Computed values

Task: estimate the HSE06 result for wurtzite Si₀.₅Ge₀.₅ (+1.2% shear, axes [112̄0] and [0001]).
Answer: calculated smallest valence-to-conduction band gap at the same k-point 1.060 eV, elastic strain energy 0.489 meV atom⁻¹ and shear stress τ 0.611 GPa

Task: estimate the GAM result for Al₄As₂PSb (P4̄2m) (uniaxial [110] strain of +2.4%).
Answer: calculated smallest valence-to-conduction band gap at the same k-point 0.831 eV

Task: estimate the HSE06+D3 result for Cl₂GaI (C2/m).
Answer: calculated smallest valence-to-conduction band gap at the same k-point 4.237 eV

Q: What does HSE12s give for Ag₂Al₂Se₃Te (C2)?
A: The calculated smallest valence-to-conduction band gap at the same k-point is 2.285 eV.

Q: What does PBEsol give for yavapaiite-type BaGeO₈P₂ (C2/m)?
A: The calculated smallest valence-to-conduction band gap at the same k-point is 4.531 eV.

Q: What does LDA give for Sc2ZnO4 (R3m)?
A: The calculated smallest valence-to-conduction band gap at the same k-point is 3.046 eV.

Q: What does HSE06 give for Cu₂S₂SnTe₂Zn (Fmm2) (at 2 GPa)?
A: The calculated smallest valence-to-conduction band gap at the same k-point is 0.569 eV.

Task: estimate the GW (G0W0 from r²SCAN) result for Mg2SnZnO4 (Pmm2).
Answer: calculated smallest valence-to-conduction band gap at the same k-point 2.712 eV

Q: What does LDA give for zinc-blende MgSe (F-43m) (+2.4% biaxial strain in the (111) plane, other dimensions held)?
A: The calculated smallest valence-to-conduction band gap at the same k-point is 2.115 eV.
Experimentally, unstrained MgSe (zinc blende, F-43m) has a band gap of 4.05 eV (300 K).

Q: What does PBEsol give for AgInS2O8 (C2/m)?
A: The calculated smallest valence-to-conduction band gap at the same k-point is 2.372 eV.

Task: estimate the DD-r²SCANH result for 27R-CSi (uniaxial [0001] strain of -1%).
Answer: calculated smallest valence-to-conduction band gap at the same k-point 4.578 eV
In experiments on unstrained CSi (cubic, F-43m), the smallest direct gap is 6.0 eV (300 K).

Q: What does evGW@r²SCAN give for CuSSe₂SnY (Cc)?
A: The calculated smallest valence-to-conduction band gap at the same k-point is 2.264 eV.